Simulation summary

Q: What does HSE06 hybrid DFT give for the neutral point defect Sc_Ag (site 2 of 3) in Sc₆IrAg₅ [C2/m] (36 atoms per supercell, pure elements as reference) (remark: doubtful: it includes the strain energy of another functional's geometry)?
A: The formation energy is 1.3 eV.

Task: estimate the PET-MAD-S 1.6 (machine-learned potential) result for a neutral N interstitial in Zr4TiN5 [I4/m] (30-atom cell, from the pure elements).
Answer: formation energy 2.6 eV

Q: What does SevenNet-0 (machine-learned potential) give for a neutral Sb vacancy (next to 3 B) in InB4Sb5 [Cm] (30-atom cell, from the pure elements)?
A: The formation energy is 0.7 eV.

Q: What does BEEF-vdW give for the neutral point defect V_Pd in ScPdSi [P31m] (27 atoms per supercell, pure elements as reference) (remark: doubtful: it includes the strain energy of another functional's geometry)?
A: The formation energy is 2.6 eV.